First-principles data

Compound; Space group; Theory; Result
triclinic BaBiLaO6Sr; P-1, triclinic; r2SCAN+rVV10; "shear modulus 51 GPa; Young's modulus 134 GPa"
Pd2AgH2; I4/mmm; r²SCAN; "theoretical density 9.95 g/cm3; energy relative to competing phases 26 meV atom⁻¹; cohesive energy E_c 3.22 eV per atom; DOS at E_F 0.16 per eV per atom"